First-principles data

Within rev-vdW-DF2, the band of the In-O stretch of OH bonded to Ga and In (mixed with the skeletal bend at OH bonded to Ga and In; skeletal bend at Mo bonded to Cl and four O; one mode per cell) at the reacting site before the step O-H* + O-MoO2Cl* → (O)2MoO2* + HCl (earlier: MoO2Cl2 binds at O-H and loses Cl as HCl) on InGaZnO$_{4}$ (amorphous, surface OH: 6.9 nm⁻²) (1.2 nm² supercell) (remark: one small patch, and a learned potential made the glass) is found to have an avg. bond length (stretching bonds) of 2.193 angstrom.
Within r²SCAN, the 11 O atoms (those within 4 Å of the defect) at an O vacancy (charge 0; the missing O was bonded to 2 In and 1 Zn; nearest metals In at 1.5 Å, In at 1.9 Å, Zn at 2.1 Å, Zn at 3.6 Å and In at 3.6 Å) in amorphous ternary oxide containing indium and zinc in a mole ratio of 2 to 1 (remark: not checked against measurements; a learned potential made the glass; includes a lasting rearrangement of the glass) is found to have a mean O 1s binding energy shift in the initial-state approximation, relative to the same atoms without the defect of -0.06 eV.
Al(CH$_{3}$O)(CH$_{3}$)Cl + CH$_{3}$OH → Al(CH$_{3}$O)$_{2}$Cl + CH$_{4}$ (gas-phase protonolysis) was studied in CCSD(T)//ωB97X-D3(BJ), where its enthalpy change of the reaction at 298 K equals -124.5 kJ mol⁻¹.
Within r²SCAN+rVV10, one Mn adatom at the A step of Zn(0001), the step with a square microfacet (remark: this method missed its lab check on metal adatoms; the adatom is metastable, as it's lower once it enters or rearranges the surface) is found to have an adsorption energy of the adatom attached to the step from the lower terrace, free-atom reference (negative = bound) of -2.685 eV.
Within r²SCAN+rVV10//rev-vdW-DF2, the reaction SiH$_{2}$I$_{2}$* → SiHI$_{2}$* + H* on Ni-terminated δ-Ni$_{2}$Si(100) (axes b < a < c) precovered with 5.7 Cl per nm² (1.05 nm² surface supercell) (remark: not checked against measurements; an adsorbed state may be short-lived; it may split as it lands) is found to have a reaction energy E$_{rxn}$, non-interacting separate adsorbates of -0.79 eV.
The Ca$_\text{Y}$-Ca$_\text{Y}$ associate in bixbyite Y$_{2}$O$_{3}$ (charge -1, spin 1/2, on the Y site with 6 O at a mean 2.28 Å and the Y site with 6 O at a mean 2.28 Å, about C1 symmetry, nucleus: O with 3 Y at 2.24 to 2.27 Å and 1 Ca at 2.38 Å, 2.98 Å from the atom with the most spin) was studied in HSE (remark: this charge is never the stable one), where its PAW-sphere p spin population of the atom equals 0.033 electrons.
5-layer MoSe$_{2}$ in the AbA–BcB–CaC–AbA–CaC stacking order (bottom to top) (stacking listed bottom to top, anions in uppercase) was studied in r²SCAN+rVV10 (remark: not checked against measurements), where its ⟨φ⟩_2 − ⟨φ⟩_1 (layer averages of the electrostatic potential at the atoms, numbered from the lowest layer) equals -40.3 mV, its charge transfer (CT) in electrons from lower layer 1 to upper layer 2 equals 1.41 ×10¹² cm⁻², its ⟨φ⟩_3 − ⟨φ⟩_2 (layer averages of the electrostatic potential at the atoms, numbered from the lowest layer) equals -49.4 mV, its charge transfer (CT) in electrons from lower layer 2 to upper layer 3 equals 1.51 ×10¹² cm⁻², its ⟨φ⟩_4 − ⟨φ⟩_3 (layer averages of the electrostatic potential at the atoms, numbered from the lowest layer) equals -47.8 mV and its charge transfer (CT) in electrons from lower layer 3 to upper layer 4 equals 1.52 ×10¹² cm⁻².
Within DD-r²SCAN, the Zr$_\text{Si}$-O$_\text{i}$ associate in low quartz (SiO$_{2}$) (spin-polarized, total moment 2 μB at charge state +2 and 1 μB at charge state +1) (remark: it has rearranged away from the named sites) is found to have a mass-weighted atomic displacement between the relaxed +2 and +1 charge states of 8.28 amu^½ Å and a ΔR$_{max}$ between charge states +2 and +1 of 1.19 angstrom.
Within PBEsol on r²SCAN geometries, W migration by the interstitial mechanism in ZrC [Fm-3m] (remark: not checked against measurements) is found to have an E$_{m}$ (3D) of 1.03 eV and a solution energy at the highest saddle point, relative to bulk W of 10.00 eV.
Within HSE06 on r²SCAN geometries, a Ga atom (bonded to 4 O; 2.82 Å from the defect) at interstitial H (charge -1; as H on metal; nearest metals Zn at 1.6 Å, Ga at 1.8 Å, Ga at 2.7 Å, Ga at 2.8 Å and Ga at 2.8 Å) in amorphous ternary oxide containing gallium and zinc in a mole ratio of 5 to 1 (remark: such values missed their lab check; a learned potential made the glass; usually not the lowest form at this charge) is found to have a C_Q(⁷¹Ga) of 11.3 MHz.
The B$_\text{Mg}$-Sc$_\text{Mg}$ associate in rock-salt MgO (charge +1, Cs symmetry, local vibrational mode: the 3rd highest of 3) was studied in PBEsol at r²SCAN's lattice (remark: its lab check passed, but had no case like this), where its ν$_{harm}$ equals 786 cm-1.
An In atom (bonded to 5 O; 3.66 Å from the defect) at interstitial H (charge +1; as a hydroxyl; nearest metals Ga at 2.4 Å, Zn at 2.4 Å, Ga at 2.9 Å, Zn at 3.0 Å and In at 3.3 Å) in amorphous InGaZnO_x (In/Ga/Zn molar ratio 2/1/2) was studied in r²SCAN (remark: such values missed their lab check, which had only other elements; a learned potential made the glass), where its ¹¹⁵In C_Q equals 123 MHz and its electric field gradient asymmetry parameter equals 0.62.